Calculated properties

We ran r2SCAN meta-GGA on LiBeSi2P (P3m1, no. 156) (temperature: 300, carriers: holes, doping: 19) and found that its share of polar phonons in the pure crystal's scattering of holes at 300 K is 66 %, its rate at which polar phonons scatter holes in the pure crystal at 300 K is 6.3 per ps, its holes' deformation potential is 3.0 eV, its electronic permittivity, as AMSET was given it is 11.7, its static permittivity, as AMSET was given it is 13.9 and its polar phonon's effective energy is 50 meV.
We ran AMSET (r2SCAN's bands fitted to HSE06's, with spin-orbit coupling) on NaScS2 (R-3m, no. 166) (temperature: 300, bands: hse06, carriers: holes, doping: 19) and found that its share of polar phonons in the pure crystal's scattering of holes at 300 K is 94 %, its rate at which polar phonons scatter holes in the pure crystal at 300 K is 87.9 per ps and its Seebeck coefficient with 10¹⁹ holes per cm³ at 300 K by AMSET is 287 μV/K.
We ran AMSET (r2SCAN's bands fitted to HSE06's, with spin-orbit coupling) on BeO (Pbca, no. 61) (temperature: 300, bands: hse06, carriers: holes, doping: 19) and found that its share of polar phonons in the pure crystal's scattering of holes at 300 K is 71 %, its conductivity with 10¹⁹ holes per cm³ at 300 K by AMSET is 29 S/cm and its Seebeck coefficient with 10¹⁹ holes per cm³ at 300 K by AMSET is 387 μV/K.
We ran AMSET (r2SCAN's bands fitted to HSE06's, with spin-orbit coupling) on YBiBr6 (P312, no. 149) (temperature: 300, bands: hse06, carriers: holes, doping: 19) and found that its share of polar phonons in the pure crystal's scattering of holes at 300 K is 89 %, its rate at which polar phonons scatter holes in the pure crystal at 300 K is 553.3 per ps and its Seebeck coefficient with 10¹⁹ holes per cm³ at 300 K by AMSET is 455 μV/K.
We ran r2SCAN meta-GGA on MgZnGeSe4 (I-4, no. 82) (temperature: 300, carriers: holes, doping: 19) and found that its share of polar phonons in the pure crystal's scattering of holes at 300 K is 87 %, its holes' deformation potential is 0.8 eV and its electronic permittivity, as AMSET was given it is 5.8.
We ran AMSET (r2SCAN's bands fitted to HSE06's, with spin-orbit coupling) on Hg2NbCl7 (Cc, no. 9) (temperature: 300, bands: hse06, carriers: holes, doping: 19) and found that its share of polar phonons in the pure crystal's scattering of holes at 300 K is 90 %, its rate at which polar phonons scatter holes in the pure crystal at 300 K is 581.5 per ps and its Seebeck coefficient with 10¹⁹ holes per cm³ at 300 K by AMSET is 472 μV/K.